Formula; Case; Method; Wiberg bond index (WBI) for the Ti-N bond to the departing group; Intrinsic atomic orbital partial charge on the central titanium atom [e]; IAO charge on the leaving N [e]
first intermediate in the aqueous cleavage of the Ti-N bond of Ti(OH)3-NHTi(OH)3 (a cluster model of the oxidised surface of a nitride of Ti) by HO2⁻ (keeping its O-O bond); "3 further explicit waters, etchant at 1 mol/L, a path on which the metal first binds the new group; at this point: with the bond whole and a new group other than water on the metal"; ωB97M-V/SMD//B3LYP-D4; 0.44; 1.37; -0.97